- Mg2CuZn3 in P63/mmc: DFT-r2SCAN nearest neighbours (Zn–Zn) 2.52 Å, nearest neighbours (Cu–Zn) 2.55 Å, nearest neighbours (Mg–Zn) 2.95 Å